{"formula": "(101) face of α-cristobalite SiO2 bearing 2.4 –OSi(CH3)3 and 2.4 –OH groups per square nanometer", "case": "band of the O-H stretch of OH bonded to Si (3 modes per cell), lateral cell size 1.6 nm²", "xc": "DFT-PBEsol", "remark": "not checked against measurements; one of several forms of this termination; rough, from few k-points", "infrared intensity (per cell, summed over both in-plane directions) [km/mol]": 640}